DFT results

Crystal  Symmetry  Functional  Result
ordered Cd0.75Hg0.25Te  Pm, monoclinic  PBE+D4  volume per atom 35.3 Å³/atom
Ta1 Zn3  Pm-3m, cubic  WC  density of states within about 0.2 eV of the Fermi energy 0.311 states/eV per atom; mean magnitude of the group velocity on the Fermi surface 5.994 10⁵ m/s